Simulation summary

At the r2SCAN level, an O atom (bonded to 2 In, 1 Ga and 1 Zn; 3.45 Å from the defect) at interstitial H (charge +1; as a hydroxyl; nearest metals In at 2.7 Å, In at 2.7 Å, Ga at 2.9 Å, In at 3.6 Å and Ga at 4.0 Å) in low-density amorphous InGaZnO4 (5.53 g/cm³) (remark: such values missed their lab check; a learned potential made the glass) shows a quadrupole coupling C_Q of ¹⁷O of -3.20 MHz and a field-gradient asymmetry η of 0.06.